Computed values

According to PBE, Pb2ZrTiO6 (lead zirconium titanium oxide) (Pmm2) has a mean atomic volume of 14.3 Å3/atom.